Q: What does SevenNet-0+D3(BJ) (machine-learned potential) give for a sheet of HfSSe [C2/c] (2 layers)?
A: The cleavage energy Ecl is 0.44 J m⁻².